Simulation summary

Task: estimate the PBEsol result for the (010) surface plane of InGa5P6 (#8) (11.7 Å slab).
Answer: electron affinity (EA) 4.37 eV

Task: estimate the revPBE result for a neutral missing hydrogen atom (11-fold site) in cotunnite-type calcium hydride (#62) (calculated in a cell of 24 atoms) (remark: doubtful).
Answer: total spin moment per cell 1 μB and maximum local spin moment 0.133 μB

Q: What does r2SCAN+D3(BJ) give for a 2D form of MgSn2O3 (#67) (layer count 1)?
A: The cleaving energy is 0.31 J m-2.

Q: What does optB88-vdW give for neutral interstitial copper in rock-salt tin telluride (#225) (32-atom cell, Te-rich growth conditions)?
A: The ΔE_f is 1.21 eV.

Q: What does PBEsol give for the (100) surface plane of BaTeS2 (#113) (10.8 Å slab)?
A: The electron affinity (EA) is 4.11 eV.

Task: estimate the r2SCAN result for a neutral titanium self-interstitial in WTiC2 (#187) (relative to the pure elements, supercell of 32 atoms).
Answer: ΔE_f 2.74 eV

Task: estimate the SevenNet-0+D3(BJ) (machine-learned potential) result for BPS4 (I-4).
Answer: heat of formation -0.43 eV atom⁻¹

Q: What does PBEsol give for Rb3CuO2 (#14)?
A: The heat of formation is -1.06 eV atom⁻¹.

Task: estimate the HSE06 result for the (100) surface plane of YVO4 (yttrium orthovanadate) (#141) (10.7 Å slab).
Answer: E_vac − E_VBM 8.35 eV

Task: estimate the PBEsol result for GeHf2O6 (#5).
Answer: Hf–neighbour distance averaged over the 4 closest atoms 1.972 Å

Q: What does PET-OMAD-S (machine-learned potential) give for the (010) surface plane of PdAg2ZnAl4 (#38) (5.9 Å slab)?
A: The γ_surf is 0.98 J m-2.

Task: estimate the PW91 result for the (100) surface of AlNO4 (P21) (11.6 Å film).
Answer: electron affinity (EA) 5.42 eV

Q: What does PBE+D3+SOC give for BiBr (bismuth monobromide) (#12) (remark: doubtful: it includes the strain energy of another functional's geometry)?
A: The heat of formation is -0.73 eV atom⁻¹.

Q: What does PBE+D3(BJ) give for a 2D form of HfSnSe4 (#12) (2-layer-thick film)?
A: The cleaving energy is 0.40 J m-2.

Task: estimate the rev-vdW-DF2 result for a 2D form of Ge4SSeTe2 (#6) (layer count 1).
Answer: calculated E_g (direct) 0.775 eV

Task: estimate the SevenNet-l3i5 (machine-learned potential) result for a neutral missing hafnium atom (site 2 of 2) in Hf4WC5 (#166) (relative to the pure elements, supercell of 30 atoms).
Answer: ΔE_f 7.92 eV